Computed values

rev-vdW-DF2//r2SCAN+rVV10 predicts that the reaction Br* + H* → HBr(g) (recombinative desorption) at two top atoms that face each other across a trough (Ge-Br and Sn-H) on otherwise H-covered Ge(110) (1.36 nm² cell) (remark: r2SCAN+rVV10 missed its lab check on barriers; no saddle was found) has an activation energy E$_a$ of 1.95 eV and an overall energy barrier including desorption (largest rise from any state to a later one) of 1.95 eV.

LAK on r2SCAN geometries predicts that an O atom (bonded to 2 Ga and 1 Zn at 1.83 to 2.00 Å) (the lower in coupling of 2 such) in amorphous Ga-Zn oxide (Ga:Zn = 5:1) (defect-free, quenched sample 5) (remark: such values missed their lab check; a learned potential made the glass) has a ¹⁷O quadrupole coupling constant (C_Q) of -5.07 MHz.

HSE06 (relaxed in HSE06) gives interstitial O in amorphous In-Ga oxide (In:Ga = 1:2) (mean over sites) (remark: a learned potential made the glass; not checked against measurements; it may sooner change its charge at most sites; a lower hop is often missed) a lowest single-hop barrier (charge 0, the O-O bond passes to another pair of O) of 1.50 eV.

r2SCAN meta-GGA predicts that a Ge dangling bond (backed by three O) with B in place of the Ge near the interface of GeO2 on Ge(001) (3.6 Å into the a-GeO$_2$ from interface 2) (remark: one site in one model; a nearby site is lower; a lower state of another sort isn't counted; not checked against measurements) has a passivation reaction energy (negative if exothermic) exchanging atoms with α-rhombohedral B and Ge (Fermi level at mid-gap of Ge) of -3.39 eV.

ωB97M-V//ωB97X-D3(BJ) predicts that the gas-phase dissociation PtCl2(PMe3)⁻ → PtCl(PMe3)⁻ + Cl (remark: not checked against measurements) has a ΔE of dissociation at 0 K of 2.88 eV.

HSE06 ΔSCF on r2SCAN geometries gives Si replacing Y complexed with N replacing O in cubic yttrium oxide (charge -2, on the Y site with 6 O at 2.25 to 2.33 Å, atom: Si with 1 N at 1.72 Å, 2 O at 1.73 to 1.75 Å and 3 Y at 2.88 to 3.00 Å, part of the defect) (remark: such values missed their lab check; the frozen core may make Si's shifts 10 to 20% too large) a Si 2p BE shift referenced to the silicon-on-yttrium defect with charge +1 of -2.94 eV.

ωB97X-D3(BJ) gives the gas-phase abstraction Ir(acac)(cod) + CH3 → Ir(CH3C(O)CHC(CH2)O)(cod) + CH4 (acac: acetylacetonate, cod: 1,5-cyclooctadiene) a bond length r(C–H) (reactant 1, reacting bond) of 1.10 Å, a C–H Mayer bond order in the first reactant (reacting bond) of 0.95, a q$_{Hirshfeld}$(Ir) in the first reactant of 0.20 e and a first-reactant Hirshfeld net charge on the reacting C of -0.11 e.

ωB97M-V/SMD//B3LYP-D4 gives Si–Si bond scission by NH$_2$O⁻ in water for the silicon model cluster SiHF$_2$–SiH$_3$ (microsolvated by 3 extra waters, 1 mol/L etchant, associative route) (remark: this method missed its lab check; no saddle was found, so a constrained structure stands in for it) an electronic energy of TS1 (Si–O bond formation) relative to the isolated reactants of -24.9 kJ/mol.

HSE06 hybrid DFT predicts that Ge replacing Al in luzonite Ga$_{0.75}$Al$_{0.25}$As (chemically ordered alloy) (remark: this method missed its lab check) has a highest stable charge state of 1 e and a lowest stable charge state q of 0.00 e.

HSE06 hybrid DFT gives a Te substitutional complexed with a Sn substitutional in diamond cubic silicon (Fd$\bar{3}$m) (charge +1, spin 1/2, about C3v symmetry, nucleus: Sn with 3 Si at 2.51 to 2.52 Å and 1 Te at 2.83 Å, part of the defect, 4.35 Å from the atom with the most spin) (remark: probably depends on the cell's size; the isotropic part lacks core polarization) a Fermi contact term of the ¹¹⁹Sn hyperfine interaction of -15.8 MHz and an A$_{dip}$(¹¹⁹Sn) (A∥ = A$_{iso}$ + 2A_dip) of -31.8 MHz.

rev-vdW-DF2 predicts that Rh(acac) + O → Rh + CH$_3$C(O)$_2$CHC(CH$_3$)O, all species adsorbed, on Rh(100) (acac: acetylacetonate) (remark: this method missed its lab check) has a transition-state energy relative to the separately adsorbed reactants of 1.48 eV.

r2SCAN meta-GGA gives an O atom (bonded to 2 In and 1 Zn; 2.91 Å from the defect) at interstitial H (charge -1; as H on metal; nearest metals Ga at 1.6 Å, In at 1.9 Å, Zn at 2.7 Å, Zn at 3.0 Å and Ga at 3.2 Å) in amorphous In-Ga-Zn oxide (In:Ga:Zn = 2:1:3) (remark: not checked against measurements; a learned potential made the glass; usually not the lowest form at this charge; without the cell's charged background, about 0.2 eV higher per unit of positive charge; with the core hole its sign may differ) an initial-state O 1s core-level binding energy shift relative to the O average in the defect-free film of -0.66 eV and an O 1s binding energy shift in the initial-state approximation, relative to the same atom without the defect of -0.15 eV.